crystal	space group	functional	enthalpy of mixing ΔH_mix from the F-43m end members ZnS and HgS [meV per atom]
ordered Zn0.75Hg0.25S	P-43m	PBEsol	16.88